First-principles data

When the (100) surface of tetragonal Lu1 Os2 Si2 in I4/mmm, No. 139 (4.1 Å thick film) is calculated with r2SCAN+rVV10, the average DOS within approximately ±0.2 eV of the Fermi level is 0.907 states/eV per atom.
We ran DFT-LDA on a (110)-oriented slab of Au1 In1 Sn2 (thickness t ≈ 7 Å (ordered-cell indices)) (remark: doubtful) and found that its average DOS within approximately ±0.2 eV of the Fermi level is 0.515 states/eV per atom.
We ran PW91 on the (100) surface of WMoO4 in Cmmm (3.5 Å film) and found that its average DOS within approximately ±0.2 eV of the Fermi level is 0.838 states/eV per atom.
When the (11-20) surface of rhombohedral C2 Nb1 Ti1 in R-3m, No. 166 (4.6 Å thick film) is calculated with DFT (PBE), the average DOS within approximately ±0.2 eV of the Fermi level is 0.535 states/eV per atom.
When tetragonal Ga1 Mg1 N1 in P4/nmm, No. 129 is calculated with PBEsol+D3(BJ), the average DOS within approximately ±0.2 eV of the Fermi level is 0.085 states/eV per atom.
We ran DFT (PBE) on hexagonal Ir1 Mn3 in P63/mmc, No. 194 and found that its average DOS within approximately ±0.2 eV of the Fermi level is 1.071 states/eV per atom.
When an isolated sheet of rhombohedral Al1 As1 Cu1 I1 in R3m, No. 160 (2L) is calculated with PBE+D4, the average DOS within approximately ±0.2 eV of the Fermi level is 0.352 states/eV per atom.
When tetragonal FeTe in P4/nmm is calculated with PBE+D3(BJ), the average DOS within approximately ±0.2 eV of the Fermi level is 0.639 states/eV per atom, the mean Fermi speed is 3.269 10⁵ m/s, the near-E_F spin polarization is 19.79 % and the maximum site-projected spin moment is 2.039 μB. Measurements on it find an ordered moment of 2 μB (for Fe, approximate value, slight excess Fe, neutron diffraction).
We ran DFT (PBEsol) on the (001) surface of monoclinic Cu1 Ni3 Pt2 in P2/m, No. 10 (12.5 Å thick film) and found that its average DOS within approximately ±0.2 eV of the Fermi level is 1.841 states/eV per atom.
We ran DFT (r2SCAN) on hcp Rh in P63/mmc and found that its average DOS within approximately ±0.2 eV of the Fermi level is 1.568 states/eV per atom and its mean Fermi speed is 4.268 10⁵ m/s.
When an isolated sheet of trigonal Al2 Ge1 I2 Pb1 in P3m1, No. 156 (2L) is calculated with PBE+D3(BJ), the average DOS within approximately ±0.2 eV of the Fermi level is 0.340 states/eV per atom.
We ran DFT (PBEsol) on the (001) surface of rock-salt ZrN (11.4 Å thick film) and found that its average DOS within approximately ±0.2 eV of the Fermi level is 0.344 states/eV per atom.